We ran r²SCAN + T-matrix on Sr on Si's site in 3C-SiC (F-43m) (charge +2, 2 unpaired electrons) (remark: not checked against measurements; the defect's scattering is probably a little low; a weak resonance can come from the cell's size; leaves out scattering by the defect's spin or reorientation) and found that its resonance frequency for phonon scattering is 3.3 THz.